Computed values

Compound & Symmetry & Method & E_f [eV atom⁻¹] \\
\hline
ZrSrSi₂O₇ & P2₁/c & r²SCAN & -3.3 \\
Y2VO4(PO4) & I-4m2 & r²SCAN & -3.3 \\
UNa₂Te₂O₁₀ & C2/m & r²SCAN & -1.9 \\
YK₃Si₂O₇ & P6₃/mmc & r²SCAN & -2.9 \\
yttrium oxyorthogermanate & P2₁/c & r²SCAN & -3.2 \\
Sr2Mn3Bi2O2 & I4/mmm & r²SCAN & -1.4 \\
RhTbSr₃O₆ & R-3c & r²SCAN & -2.8 \\
1T-niobium(IV) telluride & - & r²SCAN+rVV10 & -0.5 \\